compound & space group & case & method & remark & result \\
\hline
cubic CdHfF6 & Fm-3m & - & AM05 & - & low-frequency dielectric constant 5.7 \\
hexagonal NiGaO3 & P63/mmc & -0.5% biaxial strain in the (11-20) plane & rev-vdW-DF2 & - & net spin moment 0.20 μB/atom \\
monoclinic InAlGa2P3As & Pm & - & HSE06 hybrid DFT & - & theoretical band gap 1.90 eV \\
monoclinic LiSeO3F & C2/m & - & HSE06+D3(BJ) & - & mean atomic volume 13.6 Å³ per atom \\
rhombohedral SnPb3O6 & R3 & - & DFT (PBEsol) & - & mean atomic volume 18.0 Å³ per atom \\
trigonal HfWSSe3 & P3m1 & - & rev-vdW-DF2 & - & mean atomic volume 22.0 Å³ per atom \\
cubic TiAgCu2 & Fm-3m & - & DFT (PBEsol) & - & min. optical phonon freq. at Γ (imag. as negative) 154.8 1/cm \\
tetragonal TaCuGe2 & P4/mmm & - & r2SCAN meta-GGA & - & average DOS within approximately ±0.2 eV of the Fermi level 0.498 states/eV per atom; average vF 5.892 10⁵ m/s \\
Sc4Bi2AsTe & Cmmm & - & HISS & - & average DOS within approximately ±0.2 eV of the Fermi level 0.298 states/eV per atom \\
Ga4AlPSb4 & R3m & - & mBEEF & - & theoretical band gap 0.00 eV \\
trigonal ZrPt3S8 & P-3m1 & - & r2SCAN+rVV10 & - & theoretical band gap 0.39 eV \\
cubic Sr3GeO5 & P-43m & at 10 GPa & DFT (PBEsol) & without LO-TO splitting & highest phonon wavenumber at q = 0 (without LO–TO splitting) 795 1/cm \\